Boltzmann transport with scattering in proportion to the density of states (r²SCAN's bands fitted to HSE06's, with spin-orbit coupling) run on pyrite-type NiAs2 (Pa-3), temperature: 600, bands: hse06, doping: 21 finished: Seebeck coefficient α with DOS-proportional scattering at an n-type doping level of 10²¹ cm⁻³ and 600 K = -11 μV K⁻¹, thermopower at 600 K for hole doping of 10²¹ cm⁻³ in the DOS scattering model = 39 μV K⁻¹